| Crystal | Case | Theory | Remark | In 3d binding energy relative to the average for indium in the defect-free film [eV] |
|---|---|---|---|---|
| amorphous In-Ga oxide (In:Ga = 1:1) | In atom (neighbours O at 2.02, 2.08, 2.23 and 2.24 Å; H at 1.79 Å; nearest metal Ga at 2.89 Å; 1.79 Å from the defect) at an O vacancy holding two H (charge +2; as one H on metal and a hydroxyl; the missing O was bonded to 3 In and 1 Ga; nearest metals In at 2.0 Å, In at 2.2 Å, Ga at 2.4 Å, In at 2.8 Å and In at 3.8 Å) | r2SCAN ΔSCF | not checked against measurements; a learned potential made the glass; without the cell's charged background, about 0.2 eV higher per unit of positive charge | 0.26 |